DFT results

At the DFT (r2SCAN) level, SrCu2Al9 (space group I41/amd, No. 141) shows a heat of formation of -0.16 eV atom⁻¹.

At the DFT (r2SCAN) level, NaMoSbO5 (space group P21/c) shows a heat of formation of -1.97 eV atom⁻¹.

According to DFT (r2SCAN), Ag3CuF6 (space group R-3) has a heat of formation of -1.42 eV atom⁻¹.

At the r2SCAN+rVV10 level, PbOsBr6 (space group C2/c, No. 15) shows a heat of formation of -0.53 eV atom⁻¹.

According to r2SCAN+rVV10, Fr2Zn3S4 (space group Ibam, No. 72) has a heat of formation of -1.15 eV atom⁻¹.

At the DFT (r2SCAN) level, Zr12ZnIn3 (space group P4/mmm, No. 123) shows a heat of formation of -0.25 eV atom⁻¹.

At the r2SCAN+rVV10 level, PuSn2Sb (space group P4/mmm, No. 123) shows a heat of formation of -0.49 eV atom⁻¹.

According to DFT (r2SCAN), CsH3 (space group Cmcm, No. 63) has a heat of formation of -0.11 eV atom⁻¹.

According to r2SCAN+U, Ca2NiTa2O8 (space group C2/c, No. 15) has a heat of formation of -2.96 eV atom⁻¹.

At the r2SCAN+U level, MgMn2(PO4)2F2 (space group P1, No. 1) shows a heat of formation of -2.58 eV atom⁻¹.

According to DFT (r2SCAN), Zr3Ni6Ga2 (space group Im-3m, No. 229) has a heat of formation of -0.55 eV atom⁻¹.

At the DFT (r2SCAN) level, La3Au5 (space group Fdd2, No. 43) shows a heat of formation of -0.85 eV atom⁻¹.